At the r2SCAN+D3(BJ) level, Mg₂O₄Zr (No. 74) (remark: without LO-TO splitting) shows a maximum zone-center phonon frequency (no LO-TO splitting) of 680 cm^-1.